crystal, theory, remark, "thermal conductivity (Allen-Feldman, 300 K) [W/(m K)]", thermal diffusivity at room temperature [mm²/s]
Ta19.6Bi9.3Al3.2O67.8 glass, r²SCAN+rVV10, a learned potential made the glass; this method failed its lab check; its conductivities tend to be low, 0.614, 0.278
amorphous Ge15In15Te70, r²SCAN+rVV10, a learned potential made the glass; this method failed its lab check; its conductivities tend to be low, 0.131, 0.113
Ta19.1Al9.1Bi4.2O67.6 glass, r²SCAN+rVV10, a learned potential made the glass; this method failed its lab check; its conductivities tend to be low, 0.634, 0.296
amorphous Si52La29Zr19 oxynitride with 35% N, r²SCAN+rVV10, a learned potential made the glass; this method failed its lab check; its conductivities tend to be low, 0.725, 0.348